Calculated properties

According to r²SCAN+rVV10, vacancy-compensated Ti-doped zinc-blende GaN (Ti on 18.8% and vacancies on 6.25% of cation sites) (stress-free, Ga$_{36}$Ti$_{9}$N$_{48}$ SQS supercell, one configuration) (remark: not checked against measurements) has an energy relative to the wurtzite phase of 32.1 meV per formula unit.
At the r²SCAN+rVV10 level, AlN with 8.33% cation-site Cr doping in the layered-hexagonal (h-BN-type) phase, layers held planar (stress-free, Al$_{44}$Cr$_{4}$N$_{48}$ SQS supercell, one configuration) (remark: not checked against measurements) shows an energy relative to the wurtzite phase of 146.9 meV per formula unit.
At the LDA level, rock salt Al0.83Sc0.17N with Ga on 8.33% of the cation sites (stress-free, one quasi-random Al36Sc8Ga4N48 cell) (remark: the same calculation in r2SCAN+rVV10 missed its lab check) shows an energy relative to the wurtzite phase of 155.9 meV per formula unit.
At the LDA level, zinc blende GaN doped with 33.3% Yb on the cation sites (stress-free, Ga$_{32}$Yb$_{16}$N$_{48}$ SQS supercell, one configuration) (remark: not checked against measurements) shows an energy relative to the wurtzite phase of 63.0 meV per formula unit.
At the r2SCAN level, zinc blende AlN with Nd on 8.33% of the cation sites (stress-free, one quasi-random Al44Nd4N48 cell) (remark: not checked against measurements) shows an energy relative to the wurtzite phase of 49.8 meV per formula unit.
According to r2SCAN, zb-GaN:Ca,Si with Ca on 8.33% and Si on 8.33% of cation sites (stress-free, Ga$_{40}$Ca$_{4}$Si$_{4}$N$_{48}$ SQS supercell, one configuration) (remark: not checked against measurements) has an energy relative to the wurtzite phase of -3.6 meV per formula unit.
According to PBEsol, Zn$_{0.67}$Mg$_{0.33}$O, layered hexagonal, buckling suppressed by constraint, Ti dopant on 2.08% and compensating V$_{cation}$ on 2.08% of cation sites (stress-free, Zn$_{30}$Mg$_{16}$TiO$_{48}$ SQS supercell, one configuration) (remark: not checked against measurements) has an energy relative to the wurtzite phase of 30.7 meV per formula unit.
According to r²SCAN+rVV10, layered hexagonal AlN (layers constrained to be planar) with 8.33% of all cations replaced by Y, exclusively in alternate basal planes (fully relaxed Al$_{44}$Y$_{4}$N$_{48}$ supercell) (remark: not checked against measurements) has an energy relative to the wurtzite phase of 254.0 meV per formula unit.
According to r²SCAN+rVV10, layered hexagonal (held flat) GaN with Ti on 12.5% of the cation sites and compensating vacancies on 4.17% of the cation sites (stress-free, one quasi-random Ga40Ti6N48 cell) (remark: not checked against measurements) has an energy relative to the wurtzite phase of 333.9 meV per formula unit.
According to PBEsol, Al$_{0.75}$Sc$_{0.25}$N with 12.5% cation-site B doping in the layered-hexagonal (h-BN-type) phase, layers held planar (stress-free, Al$_{30}$Sc$_{12}$B$_{6}$N$_{48}$ SQS supercell, one configuration) (remark: not checked against measurements) has an energy relative to the wurtzite phase of 162.6 meV per formula unit.
At the HSE06 on r²SCAN+rVV10 geometries level, rock salt GaN with Si on 18.8% of the cation sites and compensating vacancies on 6.25% of the cation sites (stress-free, one quasi-random Ga36Si9N48 cell) (remark: the same calculation in r2SCAN+rVV10 missed its lab check) shows an energy relative to the wurtzite phase of 780.7 meV per formula unit.
According to LDA, layered hexagonal (held flat) GaN with Ca on 8.33% of the cation sites and Hf on 8.33% of the cation sites (stress-free, one quasi-random Ga40Ca4Hf4N48 cell) (remark: not checked against measurements) has an energy relative to the wurtzite phase of 327.0 meV per formula unit.
At the PBEsol level, GaN with 8.33% cation-site Sc doping in the layered-hexagonal (h-BN-type) phase, layers held planar (stress-free, Ga$_{44}$Sc$_{4}$N$_{48}$ SQS supercell, one configuration) (remark: not checked against measurements) shows an energy relative to the wurtzite phase of 389.2 meV per formula unit.
According to r²SCAN+rVV10, rock salt AlN with Er on 16.7% of the cation sites (stress-free, one quasi-random Al40Er8N48 cell) (remark: this method missed its lab check) has an energy relative to the wurtzite phase of 358.1 meV per formula unit.
At the r²SCAN+rVV10 level, B1-phase GaN with Sc occupying 41.7% of cation sites (stress-free, Ga$_{28}$Sc$_{20}$N$_{48}$ SQS supercell, one configuration) (remark: this method missed its lab check) shows an energy relative to the wurtzite phase of 207.5 meV per formula unit.
According to r2SCAN, B1-phase Al$_{0.83}$Sc$_{0.17}$N with Gd occupying 12.5% of cation sites (stress-free, Al$_{34}$Sc$_{8}$Gd$_{6}$N$_{48}$ SQS supercell, one configuration) (remark: the same calculation in r2SCAN+rVV10 missed its lab check) has an energy relative to the wurtzite phase of 302.7 meV per formula unit.
At the r²SCAN+rVV10 level, zinc blende AlN doped with 16.7% Ga on the cation sites (stress-free, Al$_{40}$Ga$_{8}$N$_{48}$ SQS supercell, one configuration) (remark: not checked against measurements) shows an energy relative to the wurtzite phase of 38.2 meV per formula unit.
At the LDA level, zincblende Al$_{0.67}$Sc$_{0.33}$N containing compensating cation vacancies (2.08% of cation sites) and nitrogen vacancies (2.08% of nitrogen sites) (stress-free, Al$_{31}$Sc$_{16}$N$_{47}$ SQS supercell, one configuration) (remark: not checked against measurements) shows an energy relative to the wurtzite phase of 133.7 meV per formula unit.
According to LDA, rock salt GaN with Mg on 25% of the cation sites and Hf on 25% of the cation sites (stress-free, one quasi-random Ga24Mg12Hf12N48 cell) (remark: the same calculation in r2SCAN+rVV10 missed its lab check) has an energy relative to the wurtzite phase of 152.0 meV per formula unit.
According to r²SCAN+rVV10, zb-AlN:Ca,Ge with Ca on 12.5% and Ge on 12.5% of cation sites (stress-free, Al$_{36}$Ca$_{6}$Ge$_{6}$N$_{48}$ SQS supercell, one configuration) (remark: not checked against measurements) has an energy relative to the wurtzite phase of 31.4 meV per formula unit.
According to r²SCAN+rVV10, zb-GaN:Ca,Ta with Ca on 25% and Ta on 12.5% of cation sites (stress-free, Ga$_{30}$Ca$_{12}$Ta$_{6}$N$_{48}$ SQS supercell, one configuration) (remark: not checked against measurements) has an energy relative to the wurtzite phase of 40.8 meV per formula unit.
According to r2SCAN, zinc blende ZnO doped with 25% Mg on the cation sites (stress-free, Zn$_{36}$Mg$_{12}$O$_{48}$ SQS supercell, one configuration) (remark: not checked against measurements) has an energy relative to the wurtzite phase of 24.6 meV per formula unit.
According to HSE06 on r²SCAN+rVV10 geometries, rock salt Al0.83Sc0.17N with Gd on 8.33% of the cation sites (stress-free, one quasi-random Al36Sc8Gd4N48 cell) (remark: the same calculation in r2SCAN+rVV10 missed its lab check) has an energy relative to the wurtzite phase of 270.3 meV per formula unit.
According to LDA, layered hexagonal AlN (layers constrained to be planar) with 25% of all cations replaced by B, exclusively in alternate basal planes (fully relaxed Al$_{36}$B$_{12}$N$_{48}$ supercell) (remark: not checked against measurements) has an energy relative to the wurtzite phase of 305.5 meV per formula unit.